First-principles data

Hf4AlSnC2 (P-6m2), 119Sn Mössbauer spectrum
functional: DFT-r2SCAN
isomer shift against CaSnO3 or SnO2 (Sn): 2.01 mm/s
quadrupole splitting (Sn): 2.42 mm/s
field gradient Vzz (Sn): -29.2 ×10²¹ V/m²
field gradient's asymmetry (Sn): 0.00

TiFeCuSn (F-43m), 119Sn Mössbauer spectrum
functional: DFT-r2SCAN
isomer shift against CaSnO3 or SnO2 (Sn): 1.22 mm/s
quadrupole splitting (Sn): 0.00 mm/s
field gradient Vzz (Sn): 0.052 ×10²¹ V/m²
field gradient's asymmetry (Sn): 0.00

AgS3ScSn (#62), Mössbauer hyperfine parameters of 119Sn
functional: DFT-r2SCAN
isomer shift against CaSnO3 or SnO2 (Sn): 3.64 mm/s
quadrupole splitting (Sn): 0.78 mm/s
field gradient Vzz (Sn): -9.27 ×10²¹ V/m²
field gradient's asymmetry (Sn): 0.28

NiSnOS (P-1), 119Sn Mössbauer spectrum
functional: DFT-r2SCAN
isomer shift against CaSnO3 or SnO2 (Sn): 2.73 mm/s
quadrupole splitting (Sn): 2.37 mm/s
field gradient Vzz (Sn): -28.0 ×10²¹ V/m²
field gradient's asymmetry (Sn): 0.38

ZrAgSn (Pnma), 119Sn Mössbauer spectrum
functional: DFT-r2SCAN
isomer shift against CaSnO3 or SnO2 (Sn): 1.60 mm/s
quadrupole splitting (Sn): -0.64 mm/s
field gradient Vzz (Sn): 7.67 ×10²¹ V/m²
field gradient's asymmetry (Sn): 0.21

Tm2Au2Sn (P42/mnm), 119Sn Mössbauer spectrum
functional: DFT-r2SCAN
isomer shift against CaSnO3 or SnO2 (Sn): 1.93 mm/s
quadrupole splitting (Sn): -0.33 mm/s
field gradient Vzz (Sn): 4.01 ×10²¹ V/m²
field gradient's asymmetry (Sn): 0.00

Ni3Sn (#59), Mössbauer hyperfine parameters of 119Sn
functional: DFT-r2SCAN
isomer shift against CaSnO3 or SnO2 (Sn): 1.26 mm/s
quadrupole splitting (Sn): 0.14 mm/s
field gradient Vzz (Sn): -1.71 ×10²¹ V/m²
field gradient's asymmetry (Sn): 0.32

As2La6SnTe3 (#12), Mössbauer hyperfine parameters of 119Sn
functional: r²SCAN+rVV10
isomer shift against CaSnO3 or SnO2 (Sn): 2.00 mm/s
quadrupole splitting (Sn): -0.14 mm/s
field gradient Vzz (Sn): 1.68 ×10²¹ V/m²
field gradient's asymmetry (Sn): 0.14

PbSnS3 (Pnma), 119Sn Mössbauer spectrum
functional: r²SCAN+rVV10
isomer shift against CaSnO3 or SnO2 (Sn): 1.13 mm/s
quadrupole splitting (Sn): 0.44 mm/s
field gradient Vzz (Sn): -5.07 ×10²¹ V/m²
field gradient's asymmetry (Sn): 0.57

In15Mg4Sn (#123), Mössbauer hyperfine parameters of 119Sn
functional: DFT-r2SCAN
isomer shift against CaSnO3 or SnO2 (Sn): 2.92 mm/s
quadrupole splitting (Sn): -0.34 mm/s
field gradient Vzz (Sn): 4.11 ×10²¹ V/m²
field gradient's asymmetry (Sn): 0.00

In14SbSn (#38), Mössbauer hyperfine parameters of 119Sn
functional: DFT-r2SCAN
isomer shift against CaSnO3 or SnO2 (Sn): 2.67 mm/s
quadrupole splitting (Sn): 1.02 mm/s
field gradient Vzz (Sn): -11.5 ×10²¹ V/m²
field gradient's asymmetry (Sn): 0.67

Ba2Pt4In3Sn (P-4m2), 119Sn Mössbauer spectrum
functional: DFT-r2SCAN
isomer shift against CaSnO3 or SnO2 (Sn): 1.84 mm/s
quadrupole splitting (Sn): 0.32 mm/s
field gradient Vzz (Sn): -3.83 ×10²¹ V/m²
field gradient's asymmetry (Sn): 0.00